With HSE06, we obtain for ZrPtPd2 (P4/mmm) a lowest q = 0 optical phonon frequency ν_opt (minus sign if imaginary) of 125.6 cm^-1.